## tetragonal Ga2SiTe in I-42d, light: 520, lifetime: 1, gap: G0W0, bands: semilocal
AMSET (on r2SCAN's bands) results
electron mobility (μe) of the cell's absorber: 273.9 cm²/Vs
hole mobility μp in the solar cell: 300.0 cm²/Vs

## trigonal Bi2S5Sn2 in P-3m1
r2SCAN+rVV10 results
volume per atom: 25.3 Å^3/atom

## Zn2TeSe in P-4m2
r²SCAN results
formation energy per atom: -0.68 eV/atom

## tetragonal RbAlF4 (rubidium tetrafluoroaluminate) in P4/mbm, wavelength: 589
HSE06 with independent particles, at long wavelengths results
long-wavelength refractive index (HSE06-IPA): 1.41
static birefringence Δn (HSE06, IPA): 0.007

## half-Heusler TiRhSb in F-43m
HSE results
calculated bandgap energy: 1.48 eV

## rhombohedral AsSbSe2Te in R3m
HSE results
calculated Eg (direct): 0.72 eV

## Cu3Au-type CrPt3
r²SCAN results
formation energy per atom: -0.34 eV/atom

## rhombohedral Al2O7Sb2Sr (11-20) in R-3
r²SCAN results
surface energy per unit area: 0.94 J/m²

## tetragonal CoNb4Si in P4/mcc
GGA-PBEsol results
magnetization M: 0.00 Bohr magnetons per atom

## orthorhombic Mg3V2O8 (magnesium orthovanadate) in Cmce
r²SCAN results
calculated density: 3.53 g/cm³
ΔE vs. competing phases: -27 meV atom⁻¹
E_coh: 5.69 eV/atom
lab value: density 3.473 g/cm³ (orthorhombic, calculated crystallographic density)

## V4O7 in P-1
HSE results
highest magnetic moment on any atom: 1.47 μ_B
volume magnetization μ0M: 0.00 T
min(E_non-FM) − EFM: -1 meV per magnetic atom

## cubic LiBC4N4 (lithium tetracyanoborate) in P-43m, (110) surface
r²SCAN results
E_vac − E_VBM: 9.59 eV